DFT results

ordered In0.75Ga0.25S (space group Cm, no. 8) ((100)-plane biaxial strain: +1%) was studied in TPSSh, where its computed band gap E_g equals 1.4 eV.

Within DFT (r2SCAN), Se4Ti5 (space group I4/m, no. 87) is found to have a formation energy from the elements of -1.2 eV/atom.